First-principles data

r²SCAN gives IrPTe (P21/c) a mean on site force constant (Ir) of 297 N/m, a mean on site force constant (P) of 237 N/m and a mean on site force constant (Te) of 217 N/m. HSE06 with spin–orbit coupling gives electrons in Ba1 La2 O5 Zn1 (I4/mcm) a Seebeck coefficient at 600 K (doping 1e+18 per cm³) of -569 μV/K, a Seebeck coefficient at 600 K (doping 1e+19 per cm³) of -372 μV/K, a Seebeck coefficient at 600 K (doping 1e+20 per cm³) of -184 μV/K and a Seebeck coefficient at 600 K (doping 1e+21 per cm³) of -49 μV/K. HSE06 with spin–orbit coupling gives electrons in As1 Sb1 Sn1 Zn1 (Cc) a highest power factor over relaxation time (300 K) of 8.5 ×10¹⁰ W/(m K² s), a highest power factor over relaxation time (600 K) of 31 ×10¹⁰ W/(m K² s) and a highest power factor over relaxation time (900 K) of 61 ×10¹⁰ W/(m K² s). HSE06 with spin–orbit coupling predicts that electrons in Ba3 Bi2 O6 (I4/mmm) has a Seebeck coefficient at 300 K (doping 1e+18 per cm³) of -611 μV/K, a Seebeck coefficient at 300 K (doping 1e+19 per cm³) of -413 μV/K, a Seebeck coefficient at 300 K (doping 1e+20 per cm³) of -218 μV/K and a Seebeck coefficient at 300 K (doping 1e+21 per cm³) of -43 μV/K. r²SCAN gives beta-Gd₂B₄O₉ a percent change of axes for 1 percent of volume (a) of 0.34, a percent change of axes for 1 percent of volume (b) of 0.39 and a percent change of axes for 1 percent of volume (c) of 0.19. r²SCAN gives Au1 I4 O12 Rb1 (C2) (remark: signs depend on the cell's orientation) an electrons' part of the Pockels coefficient (r43) of -2.14 pm/V, an electrons' part of the Pockels coefficient (r61) of -2.02 pm/V, an electrons' part of the Pockels coefficient (r22) of -1.73 pm/V, an electrons' part of the Pockels coefficient (r32) of -1.58 pm/V, an electrons' part of the Pockels coefficient (r12) of -1.60 pm/V and an electrons' part of the Pockels coefficient (r41) of 0.64 pm/V. r²SCAN predicts that BaMg2Al2N4 (Cm) has an isochoric specific heat at 298 K of 0.548 J/(g K). r²SCAN gives B4 W1 Y1 (Pbam) (remark: without LO-TO splitting) a top optical phonon of 876 cm⁻¹. r²SCAN predicts that N8 O6 P6 Sr3 (P3̄) (temperature: 600 K) has a median free path (heat carriers) of 2.5 nm, a median speed (heat carriers) of 2.5 km/s and a median lifetime (heat carriers) of 1.5 ps. r2SCAN and r2SCAN+rVV10 gives Ga2 Te3 (Imm2) (remark: signs depend on the cell's orientation) an ions' part of the Pockels coefficient (r13) of 1.22 pm/V, an ions' part of the Pockels coefficient (r51) of -0.06 pm/V, an ions' part of the Pockels coefficient (r33) of 0.87 pm/V, an ions' part of the Pockels coefficient (r42) of 0.14 pm/V and an ions' part of the Pockels coefficient (r23) of 0.53 pm/V. r²SCAN gives La2 O7 Sb1 Sc1 (Imma) a vibrational free energy (50 K) of 61 meV/atom, a vibrational free energy (100 K) of 60 meV/atom, a vibrational free energy (200 K) of 50 meV/atom, a vibrational free energy (298 K) of 33 meV/atom, a vibrational free energy (600 K) of -58 meV/atom and a vibrational free energy (1000 K) of -234 meV/atom. r²SCAN gives MgZn2As2 (P-3m1) a highest phonon frequency of 278 cm-1, a highest longitudinal phonon frequency at gamma of 273 cm-1, a mean phonon frequency of 146 cm-1, a Debye temperature of the mean phonon frequency of 280 K, a widest phonon gap of 0 cm-1 and a zero point energy of 27.1 meV/atom. r2SCAN+rVV10 predicts that ordered FeSe₀.₅S₀.₅ (P4mm) (temperature: 600 K) has a lattice thermal conductivity of 2.5 W/(m K), an isotopically pure lattice thermal conductivity of 2.5 W/(m K), a lattice thermal conductivity in 100 nm grains of 1.9 W/(m K), a lattice thermal diffusivity of 1.2 mm²/s, an isochoric heat capacity of 2.06 MJ/(m³ K) and a heat capacity weighted anharmonic linewidth percent of frequency of 3.7. HSE06 with spin–orbit coupling predicts that holes in Hf2 N4 Zr1 (Cmcm) has a Seebeck coefficient at 600 K (doping 1e+18 per cm³) of 611 μV/K, a Seebeck coefficient at 600 K (doping 1e+19 per cm³) of 427 μV/K, a Seebeck coefficient at 600 K (doping 1e+20 per cm³) of 235 μV/K and a Seebeck coefficient at 600 K (doping 1e+21 per cm³) of 83 μV/K. HSE06 with spin–orbit coupling predicts that F1 P1 Sr1 Zn1 (P4/nmm) has a undoped Seebeck coefficient (a, 900 K) of -240 μV/K and a undoped Seebeck coefficient (c, 900 K) of -952 μV/K. r2SCAN+rVV10 predicts that KDy2Cl7 (P21/c) (at 300 K) has a frequency below which heat is carried in 100 nm grains (50%) of 32 cm-1 and a frequency below which heat is carried in 100 nm grains (90%) of 120 cm-1. r2SCAN+U gives Fe1 O6 Rh1 Sr3 (R3̄c) a rms displacement at 298 K (O, c) of 0.080 Å and a rms displacement at 298 K (O, perpendicular to c) of 0.082 Å. r²SCAN gives TlBSe3 (Cc) a static permittivity of 21.0. r²SCAN gives Pt1 S1 Sn1 (Pca2₁) (remark: signs depend on the cell's orientation) an ions' part of the Pockels coefficient (r33) of -0.16 pm/V, an ions' part of the Pockels coefficient (r51) of 0.17 pm/V, an ions' part of the Pockels coefficient (r42) of -0.06 pm/V, an ions' part of the Pockels coefficient (r23) of -0.57 pm/V and an ions' part of the Pockels coefficient (r13) of -0.34 pm/V. HSE06 with spin–orbit coupling predicts that electrons in F1 In1 O3 Te1 (P2₁/c) has a Seebeck coefficient at 600 K (doping 1e+18 per cm³) of -676 μV/K, a Seebeck coefficient at 600 K (doping 1e+19 per cm³) of -478 μV/K, a Seebeck coefficient at 600 K (doping 1e+20 per cm³) of -282 μV/K and a Seebeck coefficient at 600 K (doping 1e+21 per cm³) of -102 μV/K. r2SCAN+U and HSE06 gives jarosite-type RbFe₃(SeO₄)₂(OH)₆ a static permittivity of 7.9. r²SCAN gives SrAl2Ge2 (P-3m1) a rms displacement along one axis at 0 K (Sr) of 0.043 Å, a rms displacement along one axis at 0 K (Al) of 0.054 Å and a rms displacement along one axis at 0 K (Ge) of 0.042 Å. r²SCAN gives Sc3Se4 (C2/m) a phonon energy below which half of the resistivity at 77 K lies of 16 meV. r²SCAN gives beta-brass (CuZn) a plasma energy of 9.9 eV, a root mean square Fermi speed of 1.40 ×10⁶ m/s, a coupling weighted logarithmic mean phonon energy of 13 meV, a coupling weighted root mean square phonon energy of 16 meV, a lambda times mean square phonon energy of 78 meV² and a phonon energy below which half of lambda lies of 13 meV. r²SCAN gives Ge4 La1 Rh6 (P6̄m2) a resistivity rise at 300 K of 0.36 % per K, a resistivity at 77 K of 4.2 μΩ cm, a resistivity of 8nm wire along best of three axes at 300 K of 44 μΩ cm, a current weighted mean free path at 300 K of 9.3 nm, a Drude lifetime at 300 K of 18 fs and an electronic thermal conductivity by Wiedemann Franz at 300 K of 26 W/(m K). r2SCAN+rVV10 predicts that K2 Se3 (Cmc2₁) (temperature: 300 K) has a lattice thermal conductivity (a) of 0.93 W/(m K), a lattice thermal conductivity (b) of 0.70 W/(m K) and a lattice thermal conductivity (c) of 0.76 W/(m K). r2SCAN+rVV10 predicts that Na1 Pr1 Te2 (Fd3̄m) has a rms displacement along one axis at 298 K (Na) of 0.158 Å, a rms displacement along one axis at 298 K (Pr) of 0.109 Å and a rms displacement along one axis at 298 K (Te) of 0.109 Å. r2SCAN with spin–orbit coupling predicts that Ba2 O6 Sb1 Tl1 (Fm3̄m) (remark: The undoped crystal's own electrons and holes change the coefficient by 10 μV/K or more up to 10¹⁹ per cm³ at 300 K, up to 10²⁰ at 600 K and up to 10²¹ at 900 K, and the second set's often at heavier doping and lower temperature too. Those values, of which some even have their sign reversed, hang on the gap, and on giving electrons and holes the same relaxation time. r2SCAN usually makes a gap too narrow. HSE06 gives these bands a gap of 1.10 eV) has a undoped carriers of each sign (300 K) of 2.5e+17 per cm³, a undoped carriers of each sign (600 K) of 5.6e+18 per cm³ and a undoped carriers of each sign (900 K) of 1.9e+19 per cm³. r2SCAN+U predicts that Mg7FeSi4O16 (P-1) (at 600 K) has a median free path (heat carriers) of 11 nm, a median speed (heat carriers) of 4.3 km/s and a median lifetime (heat carriers) of 2.4 ps. r2SCAN+U predicts that Sr3Co2O4Cl2 (I4/mmm) has an energy of formation of -2.35 eV per atom. r2SCAN+rVV10 gives AgCrTe2 (R3m) (at 300 K) a frequency below which heat is carried in 100 nm grains (50%) of 29 cm-1 and a frequency below which heat is carried in 100 nm grains (90%) of 215 cm-1. r²SCAN gives F3 Na1 Zn1 (Pnma) an electron Frohlich coupling of 4.33, an electron polaron binding of 208 meV, an electron polaron mass of 1.4 m_e and a mean longitudinal polar phonon of 45 meV.